Calculated properties

cubic MgN₄Ti₃ in #221 was studied in r²SCAN, where its minimum plasma energy over polarizations equals 5.61 eV, its second-largest principal plasma energy ħω_p as a fraction of the largest equals 1, its solar absorptance of a flat surface equals 48 %, its visible light transmittance of a film 10 nm thick equals 70 %, its quasi-static Q_LSPR (−ε1/ε2) at 633 nm equals 0.00 and its reflectance at 633 nm equals 10 %.
Rb10Ag3O4 in R-3m was studied in r2SCAN+rVV10, where its minimum plasma energy over polarizations equals 0.31 eV, its second-largest principal plasma energy ħω_p as a fraction of the largest equals 1, its solar absorptance of a flat surface equals 59 %, its visible light transmittance of a film 10 nm thick equals 92 %, its quasi-static Q_LSPR (−ε1/ε2) at 633 nm equals 0.08 and its reflectance at 633 nm equals 29 %.